self-trapped holes (a peroxide at charge +2) in amorphous InGaZnO4 of low density (4.75 g/cm³), on atoms within a few Å of an O site at the top of the valence band, originally bonded to Zn at 2.00 Å, Zn at 2.07 Å, Zn at 2.18 Å, In at 2.20 Å / HSE06 (relaxed in HSE06) (remark: a learned potential made the glass; not checked against measurements, and a related check on crystals missed; one site in one model) / donor level (+/0) below Ec: 2.12 eV / donor level (+/0) above Ev: 0.52 eV